Relaxed structures from a DFT study of Ni at the coincidence interface of Ru(0001) with Si-terminated 3C-SiC(111)

They can include metastable forms and reference structures, such as a clean host or a free molecule. Learned potentials proposed many of the starting structures, and made any amorphous part.

A slab (C36NiRu84Si36, net moment 6.7 μB), relaxed in r2SCAN with the first 30 atoms held:
157
Lattice="8.1126 4.6838 0 -8.1126 4.6838 0 0 0 35.72" pbc="T T F"
Si 0.049 0.054 14.022
Si -2.673 1.611 14.022
Si 2.736 1.611 14.022
Si -5.365 3.158 14.022
Si 0.044 3.159 14.022
Si 5.453 3.158 14.022
Si -2.655 4.737 14.022
Si 2.754 4.737 14.022
Si 0.032 6.295 14.022
C 0.943 1.608 14.496
C -1.761 6.291 14.496
C 3.647 6.291 14.496
C -1.761 3.169 14.671
C 3.648 3.169 14.671
C -4.466 4.73 14.707
C 0.943 4.73 14.707
C 6.351 4.73 14.707
C 0.943 7.853 14.671
Ru -1.768 1.61 16.535
Ru -5.817 3.943 16.535
Ru -0.408 3.943 16.535
Ru 5 3.943 16.535
Ru -3.108 3.953 16.535
Ru 2.301 3.953 16.535
Ru -4.472 6.295 16.535
Ru 0.937 6.294 16.535
Ru -0.404 8.637 16.535
Ru 0.943 1.608 16.589
Ru -1.761 6.291 16.589
Ru 3.647 6.291 16.589
Ni -0.862 4.73 4.833
Si -0.015 3.268 6.448
Si -2.551 4.729 6.445
Si -0.013 6.193 6.446
Si 0.031 0.045 6.486
Si -2.651 1.623 6.539
Si 2.753 1.616 6.486
Si -5.361 3.161 6.487
Si 5.459 3.153 6.538
Si 2.727 4.728 6.54
C 0.924 1.641 6.996
C -4.427 4.73 7.003
C 0.925 7.819 7.002
C 3.648 3.169 7.092
C 6.351 4.73 7.093
C 3.648 6.29 7.086
C -1.771 3.152 7.175
C 0.963 4.73 7.176
C -1.77 6.308 7.168
Si 0.935 1.622 8.949
Si -1.762 3.166 9.032
Si 3.646 3.165 9.003
Si -4.449 4.73 8.956
Si 0.946 4.73 9.034
Si 6.356 4.73 9.004
Si -1.762 6.293 9.025
Si 3.646 6.294 8.997
Si 0.935 7.838 8.955
C -6.27 4.733 9.543
C -0.848 1.604 9.611
C -3.572 3.169 9.611
C 1.843 3.157 9.611
C -0.862 4.733 9.637
C 4.546 4.733 9.604
C -3.567 6.287 9.611
C 1.849 6.3 9.611
C -0.854 7.853 9.611
Si -0.85 1.605 11.508
Si -3.571 3.169 11.507
Si 1.842 3.159 11.508
Si -6.27 4.733 11.479
Si -0.862 4.733 11.52
Si 4.547 4.733 11.506
Si -3.566 6.287 11.507
Si 1.848 6.298 11.508
Si -0.855 7.852 11.507
C 0.038 0.034 12.112
C -2.646 1.606 12.112
C 2.758 1.6 12.112
C -5.375 3.189 12.112
C 0.037 3.182 12.12
C 5.445 3.182 12.111
C -2.675 4.717 12.12
C 2.735 4.718 12.111
C 0.059 6.291 12.12
Ru -3.102 2.397 18.617
Ru -0.418 2.394 18.618
Ru 2.306 2.397 18.617
Ru -7.165 4.72 18.618
Ru -4.463 4.732 18.62
Ru -1.757 4.72 18.618
Ru 0.945 4.732 18.62
Ru 3.651 4.72 18.618
Ru 6.353 4.732 18.62
Ru -3.122 7.078 18.618
Ru -0.398 7.08 18.617
Ru 2.286 7.078 18.618
Ru -1.757 1.61 20.745
Ru -5.815 3.952 20.746
Ru -3.11 3.952 20.745
Ru -0.406 3.952 20.746
Ru 2.299 3.952 20.745
Ru 5.002 3.952 20.746
Ru -4.461 6.294 20.746
Ru 0.947 6.294 20.745
Ru -0.406 8.635 20.745
Ru 0.946 1.61 20.759
Ru -1.758 6.293 20.759
Ru 3.65 6.294 20.759
Ru -3.105 2.393 22.89
Ru -0.407 2.393 22.89
Ru 2.303 2.393 22.89
Ru -7.165 4.73 22.89
Ru -4.461 4.733 22.896
Ru -1.757 4.73 22.89
Ru 0.948 4.733 22.896
Ru 3.652 4.73 22.89
Ru 6.356 4.733 22.896
Ru -3.111 7.077 22.89
Ru -0.401 7.077 22.89
Ru 2.297 7.077 22.89
Ru -1.754 1.613 25.027
Ru 0.95 1.612 25.026
Ru -5.811 3.954 25.027
Ru -3.105 3.954 25.027
Ru -0.402 3.954 25.027
Ru 2.303 3.954 25.027
Ru 5.006 3.954 25.027
Ru -4.458 6.297 25.027
Ru -1.754 6.296 25.026
Ru 0.95 6.297 25.027
Ru 3.654 6.296 25.026
Ru -0.401 8.638 25.027
Ru -3.103 2.394 27.163
Ru -0.399 2.395 27.163
Ru 2.305 2.394 27.163
Ru -7.16 4.737 27.163
Ru -4.455 4.737 27.166
Ru -1.751 4.737 27.163
Ru 0.953 4.737 27.166
Ru 3.657 4.737 27.163
Ru 6.362 4.737 27.166
Ru -3.103 7.079 27.163
Ru -0.399 7.078 27.163
Ru 2.305 7.079 27.163
Ru -1.75 1.615 29.209
Ru 0.954 1.614 29.211
Ru -5.807 3.956 29.209
Ru -3.102 3.955 29.209
Ru -0.399 3.957 29.209
Ru 2.307 3.956 29.209
Ru 5.009 3.956 29.209
Ru -4.454 6.299 29.209
Ru -1.751 6.298 29.211
Ru 0.954 6.299 29.209
Ru 3.658 6.298 29.211
Ru -0.398 8.639 29.209

A slab (C36NiRu83Si36, net moment 8.7 μB), relaxed in r2SCAN with the first 30 atoms held:
156
Lattice="8.1126 4.6838 0 -8.1126 4.6838 0 0 0 35.72" pbc="T T F"
Si 0.049 0.054 14.022
Si -2.673 1.611 14.022
Si 2.736 1.611 14.022
Si -5.365 3.158 14.022
Si 0.044 3.159 14.022
Si 5.453 3.158 14.022
Si -2.655 4.737 14.022
Si 2.754 4.737 14.022
Si 0.032 6.295 14.022
C 0.943 1.608 14.496
C -1.761 6.291 14.496
C 3.647 6.291 14.496
C -1.761 3.169 14.671
C 3.648 3.169 14.671
C -4.466 4.73 14.707
C 0.943 4.73 14.707
C 6.351 4.73 14.707
C 0.943 7.853 14.671
Ru -1.768 1.61 16.535
Ru -5.817 3.943 16.535
Ru -0.408 3.943 16.535
Ru 5 3.943 16.535
Ru -3.108 3.953 16.535
Ru 2.301 3.953 16.535
Ru -4.472 6.295 16.535
Ru 0.937 6.294 16.535
Ru -0.404 8.637 16.535
Ru 0.943 1.608 16.589
Ru -1.761 6.291 16.589
Ru 3.647 6.291 16.589
Si 0.041 0.045 6.496
Si -2.661 1.607 6.496
Si 2.747 1.607 6.496
Si -5.367 3.17 6.496
Si 0.042 3.17 6.496
Si 5.45 3.17 6.496
Si -2.663 4.729 6.496
Si 2.745 4.729 6.496
Si 0.043 6.291 6.496
C 0.943 1.608 7.087
C -1.761 3.169 7.092
C 3.648 3.169 7.092
C -4.465 4.73 7.093
C 0.943 4.73 7.093
C 6.352 4.73 7.093
C -1.761 6.291 7.087
C 3.648 6.291 7.087
C 0.943 7.853 7.092
Si 0.943 1.608 8.991
Si -1.761 3.169 8.998
Si 3.647 3.169 8.998
Si -4.465 4.73 8.999
Si 0.943 4.73 8.999
Si 6.352 4.73 8.999
Si -1.761 6.291 8.991
Si 3.648 6.291 8.991
Si 0.943 7.853 8.998
C -0.856 1.608 9.605
C -3.565 3.165 9.605
C 1.843 3.165 9.605
C -6.27 4.733 9.605
C -0.862 4.733 9.605
C 4.546 4.733 9.605
C -3.56 6.292 9.605
C 1.849 6.292 9.605
C -0.861 7.849 9.605
Si -0.856 1.608 11.505
Si -3.565 3.165 11.505
Si 1.843 3.166 11.505
Si -6.27 4.733 11.506
Si -0.862 4.733 11.505
Si 4.547 4.733 11.505
Si -3.56 6.292 11.505
Si 1.848 6.292 11.505
Si -0.861 7.849 11.505
C 0.032 0.034 12.114
C -2.647 1.605 12.114
C 2.762 1.605 12.114
C -5.372 3.183 12.114
C 0.036 3.184 12.114
C 5.444 3.183 12.114
C -2.672 4.718 12.114
C 2.736 4.718 12.114
C 0.058 6.289 12.114
Ru -3.104 2.396 18.617
Ru -0.42 2.393 18.615
Ru 2.304 2.397 18.618
Ru -7.167 4.718 18.618
Ru -4.466 4.731 18.62
Ru -1.759 4.718 18.615
Ru 0.942 4.73 18.617
Ru 3.65 4.719 18.618
Ru 6.352 4.73 18.62
Ru -3.124 7.077 18.618
Ru -0.399 7.079 18.618
Ru 2.285 7.077 18.618
Ru -1.761 1.609 20.743
Ru -5.818 3.949 20.744
Ru -3.113 3.949 20.742
Ru 2.294 3.95 20.743
Ru 4.998 3.949 20.744
Ru -4.465 6.292 20.747
Ru 0.944 6.291 20.743
Ru -0.409 8.633 20.746
Ru 0.943 1.608 20.757
Ru -0.41 3.949 20.752
Ru -1.761 6.291 20.757
Ru 3.647 6.292 20.761
Ru -3.111 2.389 22.897
Ru -0.413 2.389 22.889
Ru 2.297 2.389 22.897
Ru -7.17 4.725 22.889
Ru -4.468 4.73 22.893
Ru -1.763 4.726 22.889
Ru 0.942 4.73 22.894
Ru 3.647 4.726 22.888
Ru 6.349 4.728 22.894
Ru -3.118 7.074 22.889
Ru -0.407 7.073 22.897
Ru 2.292 7.074 22.888
Ru -1.759 1.606 25.025
Ru 0.94 1.605 25.024
Ru -5.818 3.949 25.026
Ru -0.41 3.949 25.023
Ru 4.999 3.949 25.026
Ru -3.114 3.952 25.025
Ru 2.296 3.953 25.026
Ru -4.465 6.291 25.031
Ru -1.765 6.29 25.024
Ru 0.946 6.29 25.026
Ru 3.646 6.29 25.03
Ru -0.409 8.634 25.031
Ru -0.408 2.409 27.144
Ru -1.743 4.72 27.144
Ru 0.927 4.721 27.146
Ru -3.108 2.391 27.157
Ru 2.292 2.391 27.158
Ru -7.166 4.728 27.167
Ru -4.468 4.73 27.169
Ru 3.652 4.73 27.166
Ru 6.35 4.728 27.169
Ru -3.114 7.077 27.167
Ru -0.409 7.067 27.158
Ru 2.298 7.077 27.166
Ru -1.748 1.608 29.199
Ru 0.93 1.61 29.202
Ni -0.409 3.95 29.179
Ru -5.817 3.95 29.206
Ru -3.107 3.96 29.199
Ru 2.291 3.959 29.199
Ru 5 3.95 29.206
Ru -4.465 6.293 29.207
Ru -1.766 6.28 29.202
Ru 0.95 6.283 29.199
Ru 3.648 6.292 29.21
Ru -0.408 8.632 29.207

A slab (C36NiRu83Si36, net moment 9.7 μB), relaxed in r2SCAN with the first 30 atoms held:
156
Lattice="8.1126 4.6838 0 -8.1126 4.6838 0 0 0 35.72" pbc="T T F"
Si 0.049 0.054 14.022
Si -2.673 1.611 14.022
Si 2.736 1.611 14.022
Si -5.365 3.158 14.022
Si 0.044 3.159 14.022
Si 5.453 3.158 14.022
Si -2.655 4.737 14.022
Si 2.754 4.737 14.022
Si 0.032 6.295 14.022
C 0.943 1.608 14.496
C -1.761 6.291 14.496
C 3.647 6.291 14.496
C -1.761 3.169 14.671
C 3.648 3.169 14.671
C -4.466 4.73 14.707
C 0.943 4.73 14.707
C 6.351 4.73 14.707
C 0.943 7.853 14.671
Ru -1.768 1.61 16.535
Ru -5.817 3.943 16.535
Ru -0.408 3.943 16.535
Ru 5 3.943 16.535
Ru -3.108 3.953 16.535
Ru 2.301 3.953 16.535
Ru -4.472 6.295 16.535
Ru 0.937 6.294 16.535
Ru -0.404 8.637 16.535
Ru 0.943 1.608 16.589
Ru -1.761 6.291 16.589
Ru 3.647 6.291 16.589
Si 0.041 0.046 6.496
Si -2.661 1.608 6.496
Si 2.747 1.608 6.496
Si -5.367 3.17 6.496
Si 0.041 3.17 6.496
Si 5.45 3.17 6.496
Si -2.663 4.729 6.496
Si 2.745 4.729 6.496
Si 0.043 6.291 6.496
C 0.943 1.608 7.087
C -1.761 3.169 7.092
C 3.647 3.169 7.092
C -4.465 4.73 7.093
C 0.943 4.73 7.093
C 6.351 4.73 7.093
C -1.761 6.292 7.087
C 3.647 6.292 7.087
C 0.943 7.853 7.092
Si 0.943 1.608 8.992
Si -1.761 3.169 8.998
Si 3.647 3.169 8.998
Si -4.465 4.73 8.999
Si 0.943 4.73 8.999
Si 6.351 4.73 8.999
Si -1.761 6.292 8.992
Si 3.647 6.292 8.992
Si 0.943 7.853 8.998
C -0.856 1.608 9.605
C -3.565 3.165 9.605
C 1.843 3.165 9.605
C -6.271 4.733 9.605
C -0.862 4.734 9.605
C 4.546 4.733 9.605
C -3.56 6.292 9.605
C 1.848 6.292 9.605
C -0.861 7.849 9.605
Si -0.856 1.608 11.506
Si -3.565 3.166 11.505
Si 1.843 3.166 11.505
Si -6.27 4.733 11.506
Si -0.862 4.733 11.506
Si 4.547 4.733 11.506
Si -3.56 6.292 11.506
Si 1.848 6.292 11.506
Si -0.861 7.85 11.506
C 0.032 0.034 12.114
C -2.647 1.606 12.114
C 2.761 1.606 12.114
C -5.372 3.184 12.114
C 0.036 3.184 12.114
C 5.444 3.183 12.114
C -2.672 4.718 12.114
C 2.736 4.718 12.114
C 0.057 6.289 12.114
Ru -3.105 2.394 18.616
Ru -0.421 2.392 18.618
Ru 2.304 2.395 18.615
Ru -7.168 4.718 18.616
Ru -4.466 4.73 18.621
Ru -1.759 4.718 18.616
Ru 0.942 4.73 18.618
Ru 3.648 4.718 18.62
Ru 6.351 4.73 18.618
Ru -3.125 7.076 18.618
Ru -0.4 7.079 18.619
Ru 2.283 7.076 18.618
Ru -1.763 1.606 20.744
Ru -5.821 3.948 20.746
Ru -3.115 3.947 20.749
Ru -0.412 3.949 20.745
Ru 2.291 3.947 20.749
Ru 4.997 3.948 20.746
Ru -4.467 6.29 20.745
Ru 0.941 6.29 20.745
Ru -0.412 8.634 20.748
Ru 0.94 1.606 20.758
Ru -1.764 6.29 20.759
Ru 3.645 6.29 20.759
Ru -3.114 2.384 22.892
Ru -0.415 2.387 22.895
Ru 2.294 2.384 22.892
Ru -7.171 4.726 22.891
Ru -4.47 4.728 22.896
Ru -1.762 4.726 22.892
Ru 0.935 4.729 22.898
Ru 3.642 4.724 22.891
Ru 6.344 4.73 22.898
Ru -3.12 7.071 22.886
Ru -0.41 7.072 22.891
Ru 2.287 7.072 22.886
Ru -1.752 1.613 25.015
Ru 0.925 1.613 25.014
Ru -5.82 3.945 25.025
Ru -3.118 3.947 25.026
Ru -0.413 3.931 25.016
Ru 2.291 3.947 25.025
Ru 4.992 3.945 25.026
Ru -4.467 6.288 25.025
Ru -1.766 6.292 25.023
Ru 0.938 6.293 25.025
Ru 3.64 6.287 25.023
Ru -0.413 8.63 25.026
Ni -0.412 2.387 27.13
Ru -3.11 2.388 27.155
Ru 2.284 2.388 27.155
Ru -7.179 4.733 27.155
Ru -4.473 4.731 27.165
Ru -1.764 4.721 27.155
Ru 0.938 4.721 27.158
Ru 3.647 4.731 27.163
Ru 6.354 4.734 27.157
Ru -3.117 7.07 27.164
Ru -0.413 7.064 27.162
Ru 2.292 7.07 27.164
Ru -1.754 1.613 29.186
Ru 0.929 1.61 29.189
Ru -3.122 3.949 29.19
Ru -0.415 3.937 29.186
Ru 2.297 3.95 29.191
Ru -5.829 3.965 29.209
Ru 5.001 3.965 29.209
Ru -4.487 6.288 29.209
Ru -1.754 6.274 29.212
Ru 0.928 6.276 29.21
Ru 3.661 6.286 29.211
Ru -0.413 8.624 29.19
